Calculated properties

We ran PET-OMat-S (machine-learned potential) on the point defect V_Al⁰ (next to 8 Al and 4 Ti) in intermetallic TiAl2 (Cmcm, #63) (Ti-rich environment, 36 atoms per supercell) and found that its ΔEf is 1.70 eV.
When the point defect Cr_In⁰ in H2InCrO4 (Pm, #6) (32-atom cell, μi = μi(pure element)) is calculated with PBE (remark: doubtful), the ΔEf is -0.78 eV.
We ran PBE on the point defect V_Ag⁰ (10-fold site) in Na3Ag3O2I2 (P-4m2, #115) (30-atom cell, μi = μi(pure element)) (remark: doubtful: it includes the strain energy of another functional's geometry) and found that its ΔEf is 0.69 eV.
We ran r2SCAN on the point defect Zr_Sn⁰ (site 2 of 3) in hafnium zirconium tin nitride (Hf2ZrSn3N8) (P1, #1) (28-atom cell, μi = μi(pure element)) (remark: doubtful: it includes the strain energy of another functional's geometry) and found that its ΔEf is -4.22 eV.
When the point defect V_Al⁰ (next to 2 As and 2 Sb) in ordered AlAs0.5Sb0.5 (P-4m2, #115) (32-atom cell, μi = μi(pure element)) is calculated with PBE, the ΔEf is 2.88 eV.
We ran r2SCAN on the point defect V_C⁰ (next to 2 B and 2 C) in BC2N (Pmm2, #25) (32-atom cell, μi = μi(pure element)) (remark: doubtful: it includes the strain energy of another functional's geometry) and found that its ΔEf is 5.67 eV.
We ran PBEsol on the point defect V_Ni⁰ in δ-Al3Ni2 (P-3m1, #164) (Ni-rich environment, 30 atoms per supercell) (remark: doubtful: it includes the strain energy of another functional's geometry) and found that its ΔEf is 2.09 eV.
We ran MS2 on the point defect V_Pb⁰ in PbSiGe2 (R3m, #160) (28-atom cell, μi = μi(pure element)) (remark: doubtful: it includes the strain energy of another functional's geometry) and found that its ΔEf is 0.38 eV.
When the point defect V_In⁰ (site 2 of 2) in defect chalcopyrite ZnIn2Te4 (35-atom cell, μi = μi(pure element)) is calculated with PBE (remark: doubtful: it includes the strain energy of another functional's geometry), the ΔEf is 2.09 eV.
We ran PBE on the point defect V_Ba⁰ (site 3 of 3) in 6H-Ba4Ta2O9 (P63/m, #176) (30-atom cell, μi = μi(pure element)) (remark: doubtful: it includes the strain energy of another functional's geometry) and found that its ΔEf is 7.77 eV.
When a neutral Se-on-S antisite (site 3 of 3) in Zr2S3Se (P3m1) (24-atom cell, from the pure elements) is calculated with PBE+D3(BJ), the ΔEf is 0.43 eV.
When the point defect V_Mg⁰ (site 7 of 9) in intermetallic Mg17Tl6Al6 (C2, #5) (29-atom cell, μi = μi(pure element)) is calculated with PET-OMat-S (machine-learned potential), the ΔEf is 0.12 eV.